Calculated properties

At the PBE0-D3(BJ)//ωB97X-D3(BJ) level, the gas-phase ion-pair formation e⁻ + CHI2 → CI2⁺ + H⁻ + e⁻ (remark: not checked against measurements) shows a thermochemical threshold at 0 K of 11.37 eV.